Ru(0001) on a B₂O₃(01−11) substrate
functional: r²SCAN+rVV10 with HSE06 band edges
electron barrier height: 3.47 eV

Pnma SrRuO₃(010)/F-43m GaP(100) interface
functional: r²SCAN+rVV10
shortest interatomic distance across the interface: 1.84 Å
interfacial dipole shift: 0.71 eV

Ga(010) on an AlF₃(11−20) substrate
functional: r²SCAN+rVV10
film–substrate separation: 1.70 Å

bilayer with PtTeSe on top of PtSe₂
functional: r²SCAN+rVV10 with HSE06 band edges
conduction band step from PtSe₂ to PtTeSe: -0.333 eV

CuZn(110) on a ZrSiO₄(100) substrate
functional: r²SCAN+rVV10
remark: this method failed a lab check: a work of adhesion's change between two substrates
work of separation (WoS): 0.74 J/m^2
Wad (capped at 2γ_metal): 0.74 J/m^2
contact angle: 123 °

crystalline Mo₃Rh/HfO₂ gate stack
functional: r²SCAN
remark: a learned potential made the glass; this method failed its lab check
EWF: 3.968 eV

Fm-3m TiC(100)/P-4m2 Si₃Ge(112) [diamond structure (110)] interface
functional: r²SCAN+rVV10
shortest interatomic distance across the interface: 1.87 Å
interfacial dipole shift: 0.15 eV

bilayer CoNiS4
functional: r²SCAN+rVV10
normal stiffness per unit area: 239.3 GPa/nm
shear stiffness: 50.5 GPa/nm
z_min(upper-layer nuclei) − z_max(lower-layer nuclei): 2.221 Å

F-43m AlSb(110) on I-42d AgInSe2(110), fit 2
functional: r²SCAN+rVV10
work of separation (WoS): 1.27 J/m^2
shortest interatomic distance across the interface: 2.40 Å
potential step due to the interface dipole: -0.14 eV

Au(001) on a CaO(110) substrate
functional: r²SCAN+rVV10 with HSE06 band edges
electron barrier height: 2.76 eV

I4/mmm TiH₂(101)/P4/nmm BiOF(001) interface
functional: r²SCAN+rVV10
shortest interatomic distance across the interface: 2.21 Å
interfacial dipole shift: 0.80 eV

Cr₃Mo/ZrO₂ gate stack
functional: r²SCAN with HSE06 band edges
remark: a learned potential made the glass; doubtful
hole barrier height: 3.827 eV

I4/mmm SrO₂(001)/I-42m Cu₂CdSiTe₄(110) interface
functional: r²SCAN+rVV10
work of interfacial separation: 0.29 J/m^2
shortest interatomic distance across the interface: 1.94 Å
interfacial dipole shift: -1.20 eV

Fm-3m Rh(100) on Fdd2 Ag2O3(010)
functional: r²SCAN+rVV10
shortest interatomic distance across the interface: 1.97 Å
interfacial dipole shift: -1.09 eV

In₀.₃₇₅Ga₀.₆₂₅As/In₀.₉₃₇₅Ga₀.₀₆₂₅As₀.₁₂₅P₀.₈₇₅ heterojunction, (110) orientation, at the in-plane lattice constant of InP
functional: HSE06 + spin-orbit coupling
conduction band step from In₀.₃₇₅Ga₀.₆₂₅As to In₀.₉₃₇₅Ga₀.₀₆₂₅As₀.₁₂₅P₀.₈₇₅: 0.262 eV
valence band step from In₀.₉₃₇₅Ga₀.₀₆₂₅As₀.₁₂₅P₀.₈₇₅ to In₀.₃₇₅Ga₀.₆₂₅As: 0.406 eV
calculated band gap Eg of In₀.₃₇₅Ga₀.₆₂₅As: 0.575 eV
calculated band gap Eg of In₀.₉₃₇₅Ga₀.₀₆₂₅As₀.₁₂₅P₀.₈₇₅: 1.243 eV

P-3m1 ZrS2(0001) on P-3m1 SrMg2N2(0001)
functional: r²SCAN+rVV10
work of interfacial separation: 0.88 J/m^2
shortest interatomic distance across the interface: 2.60 Å
interfacial dipole shift: 2.07 eV